Calculated properties

* Mo₄S₇Te (P3m1): r²SCAN+D3(BJ) unit cell dimension a 3.211 Å, unit-cell edge length c 25.13 Å
* Zr5Se4 (I4/m), (001) surface, 7.2 Å film: PBEsol DOS near E_F (about ±0.2 eV) 0.832 states/eV per atom
* intermetallic ScTi₂Pt₉ (P4/mmm), neutral point defect Bᵢ, 24-atom supercell, referenced to the pure elements: BEEF-vdW E_f 0.89 eV
* Ta₄V₂C₃ (tantalum vanadium carbide) (P3m1), point defect Mn_Ta (site 3 of 4), 1-in-16 replacement: r²SCAN+rVV10 DOS near E_F (about ±0.4 eV) 0.384 states/eV per atom, electron spin polarization in an energy window around E_F 6.90 %, largest single-site spin moment (m_max) 2.792 μB
* intermetallic Nb₈Ta₃AlMo₄ (Pm3̄m): PBEsol mean atomic volume 16.8 Å³ per atom
* (100)-oriented BaLi₂SiTe₄ surface (I4̄2m), 15.0 Å thick layer: HSEsol ionization potential 5.92 eV
* intermetallic HfZr₃Pd₂ (P4mm): PET-MAD-S 1.6 (machine-learned potential) polycrystalline shear modulus in the Voigt-Reuss-Hill approximation 32.83 GPa, isotropic Young's modulus in the Voigt–Reuss–Hill (VRH) scheme 89.06 GPa, elastic tensor component C11 139.6 GPa, elastic tensor component C12 86.33 GPa, elastic tensor component C13 94.93 GPa, elastic tensor component C33 107.4 GPa
* WAs2 (C2/m), Br replacing As (6-fold site), 1 in 24: r²SCAN+D3(BJ)-ATM DOS near E_F (about ±0.4 eV) 0.421 states/eV per atom
* CaPd₂GaGe (calcium palladium gallium germanide) (P4/nmm): PBEsol formation energy from the elements -0.75 eV per atom
* Li6UO6 (R-3m), N substituting for O, 1 in 24: PBEsol unit cell dimension a 8.360 Å, unit-cell edge length c 7.361 Å, mean distance between the dopant and its 5 nearest neighbours 2.025 Å, atomic volume change ΔΩ/Ω_0 0.117 %
* Sr₄Zn₃Si (strontium zinc silicide) (Pmm2), neutral point defect v_Zn (site 2 of 3), 32-atom supercell, referenced to the pure elements: PET-OMat-S (machine-learned potential) E_f 0.80 eV
* PtPd₇Ge₄Si₄ (Cm), dopants on mutually distant sites: r2SCAN shortest Pt–Pt distance 4.090 Å